DFT results

Task: estimate the LC-ωPBE-D3(BJ)/SMD//B3LYP-D4 with no outer waters result for the aqueous conversion of [NbO(C3H2O4)(OH)(H2O)2] (distorted octahedral, singlet, ligand bound by 2 carboxyl O) to [NbO(C3H3O4)(OH)2(H2O)] (octahedral, singlet, ligand bound by 2 carboxyl O, protonated at carboxyl O) (balanced by liquid water; ligand, in any protonation state: malonate) (remark: not checked against measurements).
Answer: standard Gibbs energy change at 25 °C 2.0 kJ/mol

Task: estimate the PBE0-D3(BJ)/SMD//B3LYP-D4 with no outer waters result for the aqueous conversion of [VOCl2(H2O)3]⁺ (distorted octahedral, singlet) to [VOCl2(H2O)2]⁺ (square pyramidal, singlet) (any H2O consumed or released counted as liquid water) (remark: not checked against measurements).
Answer: standard Gibbs energy change at 25 °C 13.4 kJ/mol

Q: What does r2SCAN-D4/SMD//B3LYP-D4 with no outer waters give for the aqueous conversion of [Bi(C2H5O7P2)(OH)(H2O)4]⁻ (distorted pentagonal bipyramidal, singlet, ligand bound by 2 phosphoryl O, protonated at alcohol O and phosphoryl O) to [Bi(C2H5O7P2)(OH)(H2O)2]⁻ (octahedral, singlet, ligand bound by 1 alcohol OH and 2 phosphoryl O, protonated at coordinated alcohol O and phosphoryl O) (balanced by liquid water; ligand, in any protonation state: 1-hydroxyethane-1,1-diphosphonate) (remark: not checked against measurements)?
A: The standard Gibbs energy change at 25 °C is 4.6 kJ/mol.

Task: estimate the PBE0-D3(BJ)/SMD//B3LYP-D4 with no outer waters result for the aqueous conversion of [Cu(C4H5NO4)(H2O)3] (octahedral, doublet, ligand bound by 1 amine N and 2 carboxyl O) to [Cu(C4H5NO4)(H2O)] (square planar, doublet, ligand bound by 1 amine N and 2 carboxyl O) (balanced by liquid water; ligand, in any protonation state: iminodiacetate) (remark: not checked against measurements).
Answer: standard Gibbs energy change at 25 °C -4.1 kJ/mol

Task: estimate the ωB97M-V/SMD//B3LYP-D4 with no outer waters result for the aqueous conversion of [NiCl(OH)(H2O)4] (octahedral, triplet) to [NiCl(OH)(H2O)3] (square pyramidal, triplet) (any H2O consumed or released counted as liquid water) (remark: not checked against measurements).
Answer: standard Gibbs energy change at 25 °C 12.9 kJ/mol

Q: What does ωB97M-V/SMD//B3LYP-D4 with no outer waters give for the aqueous conversion of [ScF(H2O)5]²⁺ (octahedral, singlet) to [ScF(H2O)6]²⁺ (pentagonal bipyramidal, singlet) (balanced by liquid water) (remark: not checked against measurements)?
A: The standard Gibbs energy change at 25 °C is 11.0 kJ/mol.

Q: What does r2SCAN-D4/SMD//B3LYP-D4 with no outer waters give for the aqueous conversion of [In(NH2OH)(OH)(H2O)4]²⁺ (octahedral, singlet, ligand bound by 1 O on N, protonated at amine N) to [In(NH2OH)(OH)(H2O)5]²⁺ (pentagonal bipyramidal, singlet, ligand bound by 1 amine N, protonated at O on N) (balanced by liquid water; ligand, in any protonation state: hydroxylamine) (remark: not checked against measurements)?
A: The standard Gibbs energy change at 25 °C is 25.6 kJ/mol.

Task: estimate the ωB97M-V/SMD//B3LYP-D4 with no outer waters result for the aqueous conversion of [In(NH2OH)2(H2O)4]³⁺ (octahedral, singlet, ligand bound by 2 O on N, protonated at amine N ×2) to [In(NH2OH)2(H2O)5]³⁺ (capped octahedral, singlet, ligand bound by 2 O on N, protonated at amine N ×2) (balanced by liquid water; ligand, in any protonation state: hydroxylamine) (remark: not checked against measurements).
Answer: standard Gibbs energy change at 25 °C 14.0 kJ/mol

Task: estimate the r2SCAN-D4/SMD//B3LYP-D4 with no outer waters result for the aqueous conversion of [In(C3H2O4)2(H2O)2]⁻ (octahedral, singlet, ligand bound by 4 carboxyl O) to [In(C3H2O4)(C3H3O4)(OH)(H2O)2]⁻ (octahedral, singlet, ligand bound by 3 carboxyl O, protonated at carboxyl O) (balanced by liquid water; ligand, in any protonation state: malonate) (remark: not checked against measurements; a structure keeps a stray imaginary mode).
Answer: standard Gibbs energy change at 25 °C 22.6 kJ/mol

Task: estimate the ωB97M-V/SMD//B3LYP-D4 with no outer waters result for the aqueous conversion of [Ga(C4H5NO4)(H2O)3]⁺ (octahedral, singlet, ligand bound by 1 amine N and 2 carboxyl O) to [Ga(C4H6NO4)(OH)(H2O)3]⁺ (octahedral, singlet, ligand bound by 1 amine N and 1 carboxyl O, protonated at carboxyl O) (balanced by liquid water; ligand, in any protonation state: iminodiacetate) (remark: not checked against measurements).
Answer: standard Gibbs energy change at 25 °C 42.7 kJ/mol

Task: estimate the ωB97M-V/SMD//B3LYP-D4 with no outer waters result for the aqueous conversion of [VOCl2(OH)(H2O)]⁻ (distorted trigonal bipyramidal, doublet) to [VOCl2(OH)]⁻ (tetrahedral, doublet) (balanced by liquid water) (remark: not checked against measurements).
Answer: standard Gibbs energy change at 25 °C 17.2 kJ/mol

Task: estimate the r2SCAN-D4/SMD//B3LYP-D4 with no outer waters result for the aqueous conversion of [In(CH3N5)(OH)2(H2O)3]⁺ (distorted octahedral, singlet, ligand bound by 1 ring N, protonated at ring N) to [In(CH2N5)(OH)(H2O)4]⁺ (octahedral, singlet, ligand bound by 1 ring N) (balanced by liquid water; ligand, in any protonation state: 5-aminotetrazolate) (remark: not checked against measurements).
Answer: standard Gibbs energy change at 25 °C 4.3 kJ/mol

Task: estimate the PBE0-D3(BJ)/SMD//B3LYP-D4 with no outer waters result for the aqueous conversion of [Co(C3H6NO2)(H2O)4]⁺ (octahedral, quartet, ligand bound by 1 amine N and 1 carboxyl O) to [Co(C3H6NO2)(H2O)3]⁺ (trigonal bipyramidal, quartet, ligand bound by 1 amine N and 1 carboxyl O) (balanced by liquid water; ligand, in any protonation state: L-alaninate) (remark: not checked against measurements).
Answer: standard Gibbs energy change at 25 °C 13.4 kJ/mol

Q: What does ωB97M-V/SMD//B3LYP-D4 with no outer waters give for the aqueous conversion of [CaF(H2O)7]⁺ (dodecahedral, singlet) to [CaF(H2O)6]⁺ (pentagonal bipyramidal, singlet) (any H2O consumed or released counted as liquid water) (remark: not checked against measurements)?
A: The standard Gibbs energy change at 25 °C is -2.3 kJ/mol.

Task: estimate the LC-ωPBE-D3(BJ)/SMD//B3LYP-D4 with no outer waters result for the aqueous conversion of [Cu(NH3)3(H2O)2]²⁺ (square pyramidal, doublet) to [Cu(NH3)3(H2O)]²⁺ (square planar, doublet) (any H2O consumed or released counted as liquid water) (remark: not checked against measurements).
Answer: standard Gibbs energy change at 25 °C 4.1 kJ/mol

Q: What does ωB97M-V/SMD//B3LYP-D4 with 12 explicit outer waters and a learned potential's vibrations give for the aqueous conversion of C5H9NO4 (singlet, protonated at amine N and carboxyl O) to C5H9NO4 (singlet, closed by a hydrogen bond from an acidic OH to another of its oxygens, protonated at amine N and carboxyl O) (ligand, in any protonation state: L-glutamate) (remark: not checked against measurements; unsure by about 10 kJ/mol)?
A: The standard Gibbs energy change at 25 °C is 15.0 kJ/mol.

Q: What does r2SCAN-D4/SMD//B3LYP-D4 with no outer waters give for the aqueous conversion of [CrO(O2)2(OH)]⁻ (roughly pentagonal pyramidal, singlet, ligand bound by 4 O) to [CrO2(HO2)(O2)]⁻ (trigonal bipyramidal, singlet, ligand bound by 3 O, protonated at O) (balanced by liquid water; ligand, in any protonation state: peroxide) (remark: not checked against measurements)?
A: The standard Gibbs energy change at 25 °C is -0.1 kJ/mol.

Task: estimate the PBE0-D3(BJ)/SMD//B3LYP-D4 with no outer waters result for the aqueous conversion of [In(OH)(H2O)5]²⁺ (octahedral, singlet) to [In(OH)(H2O)4]²⁺ (trigonal bipyramidal, singlet) (any H2O consumed or released counted as liquid water) (remark: not checked against measurements).
Answer: standard Gibbs energy change at 25 °C 22.7 kJ/mol

Task: estimate the r2SCAN-D4/SMD//B3LYP-D4 with no outer waters result for the aqueous conversion of [La(NH3)(H2O)7]³⁺ (square antiprismatic, singlet) to [La(NH3)(H2O)8]³⁺ (tricapped trigonal prismatic, singlet) (any H2O consumed or released counted as liquid water) (remark: not checked against measurements).
Answer: standard Gibbs energy change at 25 °C 0.8 kJ/mol

Task: estimate the PBE0-D3(BJ)/SMD//B3LYP-D4 with no outer waters result for the aqueous conversion of [Cu(C2H2N3)(H2O)] (linear, singlet, ligand bound by 1 ring N) to [Cu(C2H3N3)(OH)] (linear, singlet, ligand bound by 1 ring N, protonated at ring N) (balanced by liquid water; ligand, in any protonation state: 1,2,3-triazole) (remark: not checked against measurements).
Answer: standard Gibbs energy change at 25 °C 4.6 kJ/mol

Task: estimate the r2SCAN-D4/SMD//B3LYP-D4 with no outer waters result for the aqueous conversion of [Hg(C3H4N2)(OH)(H2O)]⁺ (T-shaped, singlet, ligand bound by 1 ring N, protonated at ring N) to [Hg(C3H4N2)(OH)]⁺ (linear, singlet, ligand bound by 1 ring N, protonated at ring N) (balanced by liquid water; ligand, in any protonation state: pyrazole) (remark: not checked against measurements).
Answer: standard Gibbs energy change at 25 °C -1.8 kJ/mol

Q: What does PBE0-D3(BJ)/SMD//B3LYP-D4 with no outer waters give for the aqueous conversion of [VOF3(OH)(H2O)]⁻ (distorted octahedral, singlet) to [VOF3(OH)]⁻ (square pyramidal, singlet) (any H2O consumed or released counted as liquid water) (remark: not checked against measurements)?
A: The standard Gibbs energy change at 25 °C is -11.8 kJ/mol.

Task: estimate the r2SCAN-D4/SMD//B3LYP-D4 with no outer waters result for the aqueous conversion of [Ru(C2H7NO)2(H2O)2]³⁺ (octahedral, doublet, ligand bound by 2 alcohol OH and 2 amine N, protonated at coordinated alcohol O ×2) to [Ru(C2H7NO)2(H2O)4]³⁺ (octahedral, doublet, ligand bound by 2 amine N, protonated at alcohol O ×2) (balanced by liquid water; ligand, in any protonation state: ethanolamine) (remark: not checked against measurements).
Answer: standard Gibbs energy change at 25 °C 38.3 kJ/mol

Task: estimate the r2SCAN-D4/SMD//B3LYP-D4 with no outer waters result for the aqueous conversion of [Bi(C6H5N3)(OH)(H2O)6]²⁺ (distorted dodecahedral, singlet, ligand bound by 1 ring N, protonated at ring N) to [Bi(C6H4N3)(H2O)7]²⁺ (dodecahedral, singlet, ligand bound by 1 ring N) (balanced by liquid water; ligand, in any protonation state: benzotriazole) (remark: not checked against measurements).
Answer: standard Gibbs energy change at 25 °C 1.2 kJ/mol